First-principles data

Task: estimate the DFT-PBE result for the trigonal PbCdSSe(112̄0) surface (space group P3m1) (6.1 Å thick film).
Answer: electron affinity χ 3.72 eV

Q: What does DFT-PBEsol give for the (001) surface of KF (space group Fm-3m) (15.9 Å film)?
A: The electron affinity χ is 0.69 eV.

Task: estimate the DFT (LDA) result for the (0001) surface of GaInO3 (space group R-3) (4.7 Å film).
Answer: electron affinity χ 4.25 eV

Experimentally, ZnS (phase not stated) has an electron affinity of 3.8 eV.
Task: estimate the DFT-PBE result for the hexagonal ZnS(112̄0) surface (5.7 Å thick film).
Answer: electron affinity χ 3.36 eV

Experimentally, HfO2 (phase not stated) has an electron affinity of 2.7 eV.
Task: estimate the HSE06@PBE result for the (001) surface of monoclinic HfO2 (space group P21/c) (10.5 Å film).
Answer: electron affinity χ 2.35 eV

Q: What does PBE+D3 give for the trigonal Zn₄S₃Se(112̄0) surface (space group P3m1) (3.8 Å thick film)?
A: The electron affinity χ is 3.03 eV.

Q: What does r2SCAN+rVV10 give for a sheet of Sn2Ge2H (with Cl for the outermost H)?
A: The electron affinity χ is 6.18 eV.

Task: estimate the DFT-PBEsol result for the tetragonal TlInSe₂(101) surface (space group I4/mcm) (5.1 Å thick film).
Answer: electron affinity χ 3.62 eV

Task: estimate the WC result for the hexagonal MgSnN₂(112̄0) surface (space group P6̄m2) (7.5 Å thick film).
Answer: electron affinity χ 4.50 eV

Task: estimate the HSEsol result for the trigonal AlBN₂(112̄0) surface (space group P3m1) (10.0 Å thick film).
Answer: electron affinity χ 2.07 eV

Task: estimate the HSE06@PBE result for the trigonal Cs₂ZrF₆(101̄0) surface (space group P3̄m1) (5.4 Å thick film).
Answer: electron affinity χ 0.58 eV

As measured, the (110) surface of GaP (F-43m) has an electron affinity of 3.45 eV (single crystal, (110) face, cleaved surface, approximate preliminary value, photoemission).
Q: What does HSE06@PBE give for the cubic GaP(110) surface (7.8 Å thick film)?
A: The electron affinity χ is 3.86 eV.